Br1 Cd1 Li1 S1 (space group P3m1) | r2SCAN meta-GGA (remark: doubtful) | hole mass (harmonic mean over directions) 0.480 m_e
Ti2WPt (space group Fm-3m), on the lattice of Ti2WCu | r2SCAN meta-GGA | density of states within about 0.2 eV of the Fermi level 0.246 states/eV per atom | Drude plasma energy (mean over directions) 2.908 eV | resistivity times mean free path, ρλ (mean over directions) 27.63 10⁻¹⁶ Ω m²
Be1 P1 Sb3 Sn2 Zn1 (space group P1) | PET-OMat-S (machine-learned potential) | volume 28 Å³/atom
Bi1 O4 Sb1 (space group P1) | HSE06 hybrid DFT | calculated band gap 2.4 eV
Au1 Ca1 Sb1 Sr1 (space group F$\bar{4}$3m), uniaxial strain ∥ [100]: -0.75% | HSE06 hybrid DFT | calculated band gap 0.7 eV
S2 Te1 Zn3 (space group R3m) | GGA-PBEsol | mean electron effective mass 0.13 m_e
Mg3 Se5 Sn3 Te1 (space group P3m1) | DFT-LDA (remark: doubtful: it includes the strain energy of another functional's geometry) | formation energy -0.6 eV/atom
In4 N1 P2 Sb1 (space group P3m1) | HSE06 hybrid DFT | calculated band gap 0.0 eV
PtCuS2 (space group Pmna) | PBEsol+DMFT | largest lasting moment of a d shell in the paramagnet 0.034 μB
wolframite InTaO$_4$ (space group P2/c), +2.25% shear, axes [100] and [010] | GGA-PBEsol | static dielectric constant 18
Cu2 Te1 (space group P6$_3$/mmc) | SG4 | volume 19 Å³/atom
Br1 Cs2 F5 K1 Mo1 (space group I4mm) | GGA-PBEsol | lowest optical phonon at the zone centre (negative if imaginary) 50.62 cm⁻¹